DFT results

## Co₂GeSi (No. 4)
r2SCAN results
average volume per atom: 11.2 Å^3/atom